Na<sub>3</sub>Np<sub>3</sub>GeS<sub>8</sub> [R-3m, rhombohedral] by r2SCAN → energy above the hull (EAH) 70 meV atom⁻¹, E<sub>coh</sub> 4.51 eV atom⁻¹, crystallographic density D<sub>x</sub> 5.03 g cm⁻³, E<sub>form</sub> (SOC) -1.572 eV atom⁻¹